amorphous InGaZnO4, Zn atom (with a share of the trapped electrons; neighbours O at 1.89, 1.98 and 2.00 Å; nearest metal In at 2.68 Å; 2.27 Å from the defect) at an O vacancy holding one H (charge -1; as H on metal; the missing O was bonded to 1 In, 1 Ga and 2 Zn; nearest metals Ga at 2.0 Å, In at 2.1 Å, Zn at 2.3 Å, Zn at 2.4 Å and In at 3.6 Å) / LAK ΔSCF on r2SCAN geometries (remark: not checked against measurements; a learned potential made the glass; it may ionize in a larger cell; metals trap two of the electrons, and in HSE06 such forms are almost never as stable as charge +1; without the cell's charged background, about 0.2 eV higher per unit of positive charge) / Zn 2p binding energy relative to the average for zinc in the defect-free film -0.59 eV